formula, system, method, migration barrier (in all three dimensions) [eV]
aluminium arsenide, "N_i diffusion, 1- charge state", CCSD(T) embedded in RPA+, 1.63